Computed values

Ta₂Si in I4/mcm, tetragonal, +3% biaxial strain parallel to (001)
functional: HSE06
softest optical mode frequency at q = 0 (negative if unstable): 109.8 cm⁻¹

chalcopyrite ZnGeAs₂ in I4̄2d, tetragonal
functional: evGW0@r2SCAN
computed E_g (direct): 1.208 eV
lab value: band gap 1.15 eV (chalcopyrite, at Γ)

Rb₃Cs₃Cl₂Br₄ in C2, monoclinic
functional: HSE06
average bond length from Cs to its 6 closest atoms: 3.585 Å
average bond length from Rb to its 6 closest atoms: 3.482 Å

InTaO4 in Cmmm, on the lattice of GaTaO4
functional: HISS
computed band gap: 5.44 eV

AlZn₂Au in I4̄m2, tetragonal
functional: HSE06
softest optical mode frequency at q = 0 (negative if unstable): 97.29 cm⁻¹

LaCo3Pd2 in Cmmm
functional: r2SCAN+rVV10
density of states within about 0.2 eV of the Fermi energy: 0.846 states/eV per atom
spin polarisation near the Fermi level: -67.53 %
largest atomic spin magnetic moment: 1.881 μ_B

InSiO3 in P-31m
functional: LDA
average volume per atom: 13.2 Å³/atom

ScGaAl2N4 in Pmm2, +4.5% biaxial strain in the (001) plane, other dimensions held
functional: HSE06
computed band gap: 3.76 eV